First-principles data

Task: estimate the DFT (PBEsol) result for LaCN2Cl (space group P2_1/m).
Answer: shortest La nearest-neighbour distance 2.528 angstrom and largest La–ligand distance in the first coordination shell 2.622 angstrom

Task: estimate the DFT (PBEsol) result for La4B2N5 (space group C2/m).
Answer: shortest La nearest-neighbour distance 2.444 angstrom and largest La–ligand distance in the first coordination shell 2.982 angstrom

Task: estimate the r2SCAN meta-GGA result for Bi3LaO8 (space group Cm).
Answer: shortest La nearest-neighbour distance 2.436 angstrom and largest La–ligand distance in the first coordination shell 2.657 angstrom

Task: estimate the DFT (PBEsol) result for LaY3O6 (space group Cm).
Answer: shortest La nearest-neighbour distance 2.313 angstrom and largest La–ligand distance in the first coordination shell 2.725 angstrom

Task: estimate the r2SCAN meta-GGA result for Y2La4O9 (space group C2/m).
Answer: shortest La nearest-neighbour distance 2.337 angstrom and largest La–ligand distance in the first coordination shell 2.828 angstrom

Q: What does DFT (PBEsol) give for La2Pd2ZnSn (space group Pc)?
A: The shortest La nearest-neighbour distance is 2.971 angstrom and the largest La–ligand distance in the first coordination shell is 4.001 angstrom.

Q: What does r2SCAN meta-GGA give for NbLaBa2O6 (space group C2/m)?
A: The shortest La nearest-neighbour distance is 2.387 angstrom and the largest La–ligand distance in the first coordination shell is 2.394 angstrom.

Q: What does DFT (PBEsol) give for V2La2O9 (space group C2/m)?
A: The shortest La nearest-neighbour distance is 2.265 angstrom and the largest La–ligand distance in the first coordination shell is 2.627 angstrom.

Task: estimate the r2SCAN meta-GGA result for ScLaBr4Cl2 (space group Pm).
Answer: shortest La nearest-neighbour distance 2.808 angstrom and largest La–ligand distance in the first coordination shell 3.597 angstrom